Q: What does r2SCAN-D4/SMD//B3LYP-D4 with no outer waters give for ligand exchange between [SiO2(OH)2]²⁻ and C2H6O2 in water (yielding [SiO2(C2H5O2)(OH)]²⁻ + H2O) (ligand, in any protonation state: ethylene glycol) (remark: not checked against measurements, and ωB97M-V/SMD's mean absolute error on binding constants is 8.1 log units)?
A: The log10 of the equilibrium constant at 25 °C is 2.7.

Q: What does DFT-PBEsol give for t-phase ZrO2 (space group P42/nmc) with 6.25 cation% Gd and 6.25 cation% Ta (σ = 0, single SQS configuration, Zr28Gd2Ta2O64) (remark: not checked against measurements)?
A: The shortest edge of the pseudocubic cell is 5.081 Å, the middle edge of the pseudocubic cell is 5.096 Å and the longest edge of the pseudocubic cell is 5.187 Å.

Task: estimate the HSE06 ΔSCF result for an Al atom (bonded to 4 O at 1.76 to 1.78 Å; 5.1 Å into the amorphous Al2O3 from the interface) in a stack of amorphous Al2O3 film on amorphous Si3N4 (remark: atoms' shifts narrowly missed their lab check; one small model of the interface; the frozen core made Al's shifts 12% off in test molecules).
Answer: core-level Al 2p binding-energy shift (relative to the mean line inside the amorphous Al2O3) -0.04 eV

Task: estimate the RPBE result for the Σ3 (22-1)/(001)[1-10] asymmetric tilt grain boundary in fcc Al (remark: not checked against measurements).
Answer: work of separation 1.38 J/m²

Q: What does RPBE//rev-vdW-DF2 give for the surface step [Al(C2H5)2(acac)]_ads → [Al(C2H5)2]_ads + [acac]_ads on the Al/Co-terminated (110) facet of CoAl (acac: acetylacetonate) (remark: the program warned about an electronic state; DFT didn't follow the whole path)?
A: The energy of the transition state relative to the gas-phase reactant is 1.58 eV.

Q: What does transition-state theory on HSE06-D3(BJ)//r2SCAN+rVV10 give for the reaction O-[C5H13O2Si]* + Mo(NtBu)2(NMe2)2 → O-Mo(NtBu)2(NMe2)* + [C5H13O2Si]NMe2 (Mo(NtBu)2(NMe2)2 = bis(tert-butylimido)bis(dimethylamido)molybdenum) at a full inhibitor layer of trimethoxy(propyl)silane (bound by Si(nPr)(OMe)3 + H* → SiC5H13O2* + CH4O; 2.8 per nm²), less one molecule per cell, on amorphous SiO2 with 4.1 OH per nm² (1.45 nm² cell, gas at 10 Pa) (remark: not checked against measurements; an unconfirmed saddle; one patch of a glass that a learned potential made; the separated products may be too high; the slab has a lower form; with estimated vibrations)?
A: The log10 of the net rate per site in s⁻¹, ignoring competing reactions (150 °C) is -26.5, the log10 of the net rate per site in s⁻¹, ignoring competing reactions (250 °C) is -22.6 and the log10 of the net rate per site in s⁻¹, ignoring competing reactions (350 °C) is -19.9.

Task: estimate the r2SCAN+rVV10 result for (Y + F)-doped rutile TiO2 (16-f.u. cell, 1 Ti replaced with Y, 1 O replaced with F) (lowest-energy configuration found, relaxed to zero stress, space group Cm) (remark: not checked against measurements; the rutile cell can't hold a distortion that may lower it).
Answer: mean bond length of Ti 1.953 Å, shortest bond of Ti 1.811 Å, effective coordination number of Ti 5.8, largest displacement of Ti from its ideal site 0.21 Å, mean bond length of Y 2.176 Å and shortest bond of Y 2.138 Å

Q: What does DFT-r2SCAN give for an O atom (bonded to 4 Zn; 3.78 Å from the defect) at interstitial H (charge -1; as H on metal; nearest metals Ga at 1.6 Å, Zn at 1.9 Å, Ga at 2.5 Å, Zn at 3.2 Å and Zn at 3.5 Å) in amorphous In-Ga-Zn oxide (In:Ga:Zn = 1:3:6) (remark: such values missed their lab check; a learned potential made the glass; usually not the lowest form at this charge)?
A: The quadrupole coupling C_Q of ¹⁷O is 0.69 MHz and the field-gradient asymmetry η is 0.71.

Task: estimate the PBE0-D3(BJ)/SMD//B3LYP-D4 with 12 explicit outer waters result for the aqueous equilibrium [Hf(OH)4(H2O)2] + C6H8O7 ⇌ [Hf(C6H5O7)(OH)(H2O)3] + 2 H2O (ligand, in any protonation state: citrate) (remark: not checked against measurements, and ωB97M-V/SMD's mean absolute error on binding constants is 1.8 log units).
Answer: log10 of the equilibrium constant at 25 °C 15.5

Q: What does harmonic transition-state theory on rev-vdW-DF2 give for the reaction HCN* → CH* + N* on Si-terminated tetragonal WSi2(112) (remark: this method missed its lab check on barriers; the surface itself rearranges)?
A: The log10 of the forward rate constant in s⁻¹ (200 °C) is 3.6, the log10 of the forward rate constant in s⁻¹ (300 °C) is 5.3, the log10 of the forward rate constant in s⁻¹ (400 °C) is 6.5, the log10 of the backward rate constant in s⁻¹ (300 °C, per site at unit coverages) is -3.6 and the log10 of the reaction probability per collision from the gas (300 °C) is 0.0.

Q: What does LAK give for Sr2Rh (Fm-3m) (r2SCAN structure) (remark: the lattice has imaginary phonons at 295 K in one or more functionals)?
A: The product ρλ of resistivity and mean free path (constant mean free path) is 16.7 ×10⁻¹⁶ Ω m².

Task: estimate the r2SCAN + T-matrix and Boltzmann transport result for an interstitial fluorine atom in α-Al2O3 (q = -1, without phonon-carrier scattering, orientational average) (remark: this method missed its lab check on dopants that give free carriers; the defect's scattering is probably a little low).
Answer: lattice thermal conductivity at 300 K (1e17 defects/cm³) 39.5 W/(m K), lattice thermal conductivity at 300 K (1e18 defects/cm³) 39.4 W/(m K), lattice thermal conductivity at 300 K (1e19 defects/cm³) 38.6 W/(m K), lattice thermal conductivity at 300 K (1e20 defects/cm³) 32.9 W/(m K) and lattice thermal conductivity at 300 K (1e21 defects/cm³) 19.6 W/(m K)

Q: What does LAK on r2SCAN geometries give for a Ga atom (bonded to 5 O at 1.85 to 2.19 Å) in amorphous In-Ga-Zn-O (In:Ga:Zn = 1:3:2) (pristine, quenched model 1) (remark: such values missed their lab check; a learned potential made the glass)?
A: The quadrupole coupling C_Q of ⁷¹Ga is -14.7 MHz.

Q: What does rev-vdW-DF2//r2SCAN+rVV10 give for the reaction Mo(MeCp)(CO)2(NO) → Mo(MeCp)(CO)(NO)* + CO (Mo(MeCp)(CO)2(NO) = dicarbonyl(methylcyclopentadienyl)(nitrosyl)molybdenum) on TiN(111), with a full layer of O in the places of the next N, and H on one O in three (0.93 nm² cell) (remark: r2SCAN+rVV10 missed its lab check on barriers)?
A: The activation barrier (from the adsorbed state) is 1.80 eV and the transition-state energy (relative to the separated reactants) is 1.00 eV.

Task: estimate the harmonic transition-state theory on RPBE//rev-vdW-DF2 result for the formation of Mo(NH)Br2* and H* from Mo(NH2)Br2* on the Mo/N-terminated β-Mo2N(001) slab.
Answer: log10 of the forward rate constant in s⁻¹ (200 °C) 1.8, log10 of the forward rate constant in s⁻¹ (300 °C) 3.9, log10 of the forward rate constant in s⁻¹ (400 °C) 5.3 and log10 of the backward rate constant in s⁻¹ (300 °C, per site at unit coverages) 2.5

Task: estimate the r2SCAN+rVV10 result for GaEt3 adsorbed on bare anatase TiO2(101) (molecular adsorption, coverage 0.86 nm⁻²).
Answer: shortest bond from adsorbate Ga to surface O 2.14 Å, largest change in Ga-C bond length on adsorption 0.041 Å and largest change in C-H bond length on adsorption 0.014 Å

Q: What does DFT-PBEsol give for random vacancies on the Hf sublattice of HfN (Fm-3m) (5.8 defects per 100 lattice sites, i.e. 12% of the Hf sublattice)?
A: The typical distance from Hf to the nearest Hf is 3.09 Å, the typical distance from Hf to the nearest N is 2.17 Å and the typical distance from N to the nearest N is 3.05 Å.

Q: What does DFT-HSE06 give for Mn on Ga's site in InGaZnO4 (P2/m) (Ga and Zn ordered in rows, charge 0, spin 2, about Cs symmetry, nucleus: Mn with 5 O at 1.90 to 1.97 Å, part of the defect and with the most spin) (remark: not checked against measurements)?
A: The quadrupole coupling eQVzz/h of ⁵⁵Mn is 57.7 MHz and the field-gradient asymmetry η is 0.01.

Q: What does DD-RSH-CAM give for a substitutional sulfur impurity at the nitrogen site in sinoite (Si2ON2) (remark: the host's gap may be too wide; this method missed its lab check)?
A: The transition level above valence band (+1/-1) is 5.69 eV, the transition level below conduction band (+1/-1) is 2.41 eV, the transition level above valence band (-1/-3) is 6.84 eV and the transition level below conduction band (-1/-3) is 1.27 eV.

Q: What does rev-vdW-DF2 give for SiH2OC(CH3)(CHC(CH3)(O))* → SiHOC(CH3)(CHC(CH3)(O))* + H* on the Si-terminated IrSi(011) surface (b < a < c) (remark: this method missed its lab check)?
A: The activation barrier from the adsorbed reactant is 0.15 eV.

Q: What does rev-vdW-DF2 with HSE06 band edges give for an interstitial hydrogen atom in zinc-blende BN (μ_i = μ_i(pure element) for every species) (remark: not checked against measurements)?
A: The formation energy with Fermi level in mid gap is 4.28 eV and the most stable charge with Fermi level in mid gap is 1 e.

Task: estimate the r2SCAN-D4/SMD//B3LYP-D4 result for the aqueous cleavage of the B-N bond of B(OH)2-NHBH2 (a cluster model of boron nitride) by HF2⁻ (microsolvated by 3 extra waters, 1 mol/L etchant, associative route) (remark: this method missed its lab check).
Answer: Gibbs energy barrier at 25 °C (largest rise from the reactants or any minimum reached first) 56.4 kJ/mol and log10 of the Eyring rate per bond in s⁻¹ (25 °C, 1 mol/L of etchant) 2.9

Q: What does RPBE ΔSCF on r2SCAN+rVV10 geometries give for a surface Ru atom (bonded to 2 H and 9 Ru, and to O of the adsorbate; level with the adsorbate-free surface's top heavy atom; one of 2 alike) beside reacted Co(CO)3(NO) (turned into C3HCoNO4 (with H from the slab, on H and Ru)) on Ru(0001) with 1 ML of H in fcc sites (0.99 nm⁻² coverage) (remark: its lab check passed, but had no case like this; other products may be lower)?
A: The core-level Ru 3d5/2 binding energy (from the Fermi level, calibrated to one measured line) is 279.95 eV and the core-level Ru 3d5/2 binding-energy shift (relative to the substrate's own line) is -0.04 eV.

Q: What does DFT-r2SCAN give for a Zn atom (bonded to 4 O; 3.25 Å from the defect) at interstitial H (charge -1; as H on metal; nearest metals Zn at 1.6 Å, Zn at 1.7 Å, Zn at 2.4 Å, Zn at 2.6 Å and Zn at 3.1 Å) in amorphous In-Zn-O with In:Zn = 1:5 (remark: such values missed their lab check; a learned potential made the glass; usually not the lowest form at this charge)?
A: The quadrupole coupling C_Q of ⁶⁷Zn is 16.4 MHz and the field-gradient asymmetry η is 0.52.